Calculated properties

Calculations on the (100) surface plane of CuAl5O8 [F-43m] with r2SCAN (remark: may be polar) yield a surface energy of 1.2 J/m2.
Calculations on the (110) surface plane of Ge2Se [Cmmm] with r2SCAN yield a surface energy of 0.5 J/m2.
Calculations on the (011) surface plane of C2H6B2F2 [P-1] with r2SCAN+D4 yield a surface energy of 0.1 J/m2.
With r2SCAN, we obtain for the (001) surface plane of ScZrN2 [P4/nmm] a surface energy of 1.5 J/m2.
Calculations on the (0001) surface plane of TlO [R-3m] with r2SCAN yield a surface energy of 0.1 J/m2.
With r2SCAN+U, we obtain for the (111) surface of AgPb2IO6 [Pa-3] (remark: perhaps lowered by a distortion) a surface energy of 0.5 J/m2.
With r2SCAN, we obtain for the (11-21) surface plane of LuHf3Be4Ge3Si [P-6m2] a surface energy of 1.9 J/m2.
With r2SCAN+rVV10, we obtain for the (10-11) surface plane of TiGeCl6 [R3] a surface energy of 0.2 J/m2.